DFT results

[LDA] TiRh5(100) surface (No. 65), film thickness 5.7 Å (remark: doubtful: it includes the strain energy of another functional's geometry): surface energy per unit area = 3.17 J m-2
[MACE-MPA-0 (machine-learned potential)] Ir8Co(100) surface (No. 139), film thickness 8.0 Å: surface energy per unit area = 2.88 J m-2
[WC] V5Al3 (I-4m2), (100) surface, 7.4 Å film (remark: doubtful: it includes the strain energy of another functional's geometry): surface energy per unit area = 2.49 J m-2
[PBEsol] Pd5Ag(010) surface (No. 65), film thickness 17.6 Å: surface energy per unit area = 1.92 J m-2
[r2SCAN] IrRhAl4(010) surface (No. 12), film thickness 5.4 Å: surface energy per unit area = 2.36 J m-2
[PBEsol] Hf4TiZn5 (P4/mmm), (101) surface, 9.5 Å film: surface energy per unit area = 2.21 J m-2
[HSE06] nickel diantimonide(001) surface (No. 205), film thickness 9.3 Å (remark: doubtful: it includes the strain energy of another functional's geometry): surface energy per unit area = 0.54 J m-2
[SevenNet-l3i5 (machine-learned potential)] VCr2Mn(110) surface (No. 216), film thickness 8.0 Å: surface energy per unit area = 3.07 J m-2